A neutral Cd vacancy (VCd) in Ba2CdSb2 (Ibam) (30-atom simulation cell) was studied in HSE06, where its theoretical widest DOS gap near the Fermi level EF equals 0.813 eV and its theoretical E_gap (HOMO-LUMO) equals 0.000 eV.

Within r2SCAN, CdZn2SSe2(100) surface (I-4m2) (t_film = 4.0 Å) is found to have a surface energy σ of 0.34 J m-2.